First-principles data

Calculations on Ag3Sn(001) grown on HfRu(100) with r2SCAN+rVV10 yield a work of separation of 2.94 J/m², a shortest distance across of 2.57 Å and a contact potential of 0.43 eV.